Calculated properties

Calculations on Au1 S2 Tl1 (P4/mbm, #127) with r²SCAN+SOC yield a formation enthalpy of -0.24 eV atom⁻¹.
Calculations on Nb2 Ru1 Te4 (C2/m, #12) with r²SCAN yield a formation enthalpy of -0.40 eV atom⁻¹.
With PET-OMat-S (machine-learned potential), we obtain for Al1 Ga4 P5 (R3m, #160) a formation enthalpy of -0.46 eV atom⁻¹.
Calculations on Au1 Ni2 Pt1 Sc4 (R-3m, #166) with r²SCAN+rVV10 (remark: doubtful: it includes the strain energy of another functional's geometry) yield a formation enthalpy of -0.77 eV atom⁻¹.
With BEEF-vdW, we obtain for La5 N1 O2 Se4 (C2/m, #12) (remark: doubtful: it includes the strain energy of another functional's geometry) a formation enthalpy of -2.46 eV atom⁻¹.
With r²SCAN+D3(BJ)-ATM, we obtain for Cu1 Ga1 Zn3 (Cmcm, #63) (remark: doubtful: it includes the strain energy of another functional's geometry) a formation enthalpy of -0.02 eV atom⁻¹.
Calculations on Ba3Sc2Bi4 (C2/m) with r²SCAN+SOC (remark: doubtful: it includes the strain energy of another functional's geometry) yield a formation enthalpy of -1.00 eV atom⁻¹.
With MACE-MPA-0 (machine-learned potential), we obtain for Pt9 Ti1 Zr2 (P-3m1, #164) a formation enthalpy of -0.96 eV atom⁻¹.
With MS-PBEl, we obtain for Al1 Ti3 Zn1 (Cmcm, #63) (remark: doubtful: it includes the strain energy of another functional's geometry) a formation enthalpy of -0.26 eV atom⁻¹.
With LDA, we obtain for As6 Co1 Pd1 (C2/m, #12) (remark: doubtful: it includes the strain energy of another functional's geometry) a formation enthalpy of -0.29 eV atom⁻¹.
With LDA, we obtain for GeSb4Se4 (P-3m1) a formation enthalpy of -0.17 eV atom⁻¹.
With WC, we obtain for MgZrAl (P-62m) (remark: doubtful: it includes the strain energy of another functional's geometry) a formation enthalpy of -0.21 eV atom⁻¹.